First-principles data

When triclinic Li2PbThCl8 in No. 2 is calculated with r²SCAN+rVV10, the ΔE_f is -2.07 eV atom⁻¹.
We ran DFT-r2SCAN on Sm2GeB2O8 in Pbcn and found that its ΔE_f is -3.00 eV atom⁻¹.